First-principles data

According to r2SCAN, the Sc3AsTe2 (010) surface (C2/c) (6.0 Å thick layer) has a density of states within about 0.2 eV of the Fermi energy of 0.537 states/eV per atom.

At the SevenNet-0 (machine-learned potential) level, Ni substituting for Co in CoSi4 (P3121) (1 in 6) shows a substitution energy E_sub of 0.47 eV.

According to r2SCAN, Ti substituting for Zr (8-fold site) in Zr5MnSb3 (P63/mcm) (1 in 20) has a density of states within about 0.4 eV of the Fermi energy of 0.677 states/eV per atom, a spin polarisation in the vicinity of the Fermi level of -6.87 % and a largest atomic spin magnetic moment of 3.321 μB.

At the r2SCAN level, Mg2Zn4Se4STe (Cm) shows a V/N of 24.3 Å³/atom.

At the PBEsol level, Ge substituting for Ga (next to 8 Ga, 2 La and 2 Sc) in LaScGa6 (P4/mmm) (1 in 24) shows a density of states within about 0.4 eV of the Fermi energy of 0.432 states/eV per atom.

According to r2SCAN, the MgYPt4Al2 (11-20) surface (R-3m) (8.6 Å thick layer) has a work function of 4.40 eV.

According to r2SCAN, Va_Zr (q = 0) in ZrTa2Nb3 (P4/mmm) (cell size N_atoms = 24) has a density of states within about 0.4 eV of the Fermi energy of 1.354 states/eV per atom.

At the r2SCAN+rVV10 level, a neutral Te vacancy (site 1 of 7) in WMo3STe7 (Cm) (24-atom cell) shows an average outward breathing displacement of the defect's nearest neighbours of -0.089 angstrom and a max. displacement of host atoms of 0.158 angstrom.